Calculated properties

HSE06 hybrid DFT predicts that B-substituted wurtzite AlN (8.33% of all cation sites) with neighboring c-plane cation layers filled one by one (supercell of Al44B4N48, σij = 0 for all components) (remark: the same calculation in r2SCAN+rVV10 missed its lab check) has a thickness-mode electromechanical coupling coefficient kt² of 6.8 %.
DFT (PBEsol) gives wurtzite ZnS (stress-free) (remark: not checked against measurements) a thickness-mode electromechanical coupling coefficient kt² of 0.2 %.
DFT (PBEsol) gives (Zn, Si)-codoped w-Al0.75Sc0.25N with Zn on 4.17% and Si on 4.17% of cation sites (0 GPa, Al32Sc12Si2Zn2N48 quasirandom supercell, single configuration) (remark: the same calculation in r2SCAN+rVV10 missed its lab check) a thickness-mode electromechanical coupling coefficient kt² of 16.9 %.
r2SCAN meta-GGA gives wurtzite Al0.75Sc0.25N with 8.33% Y on the cation sublattice ((0001) film, εxx = εyy = +3%, single SQS cell (Al32Sc12Y4N48)) (remark: the same calculation in r2SCAN+rVV10 missed its lab check) a thickness-mode electromechanical coupling coefficient kt² of 29.0 %.